First-principles data

| Formula | Case | Method | Remark | Result |
|---|---|---|---|---|
| gas-phase dissociative electron attachment e⁻ + Zn(OH)(Me-amd) → Zn(OH)⁻ + Me-amd | Me-amd: N,N'-dimethylacetamidinato | B2GP-PLYP-D3(BJ)//ωB97X-D3(BJ) | not checked against measurements | thermochemical onset at 0 K 2.25 eV |
| single Co atom on unsupported 1H-phase WSe$_{2}$ monolayer with a W vacancy and three of the Se atoms bonded to it also missing, cut from the upper face | - | r²SCAN+rVV10 | not checked against measurements; assumes that the spin changes freely; leaving the opening costs more | activation energy for passing through the sheet from above, starting from the landing site 0.20 eV; crossing barrier from the lower face to the upper face, with the landed adatom as initial state 0.10 eV |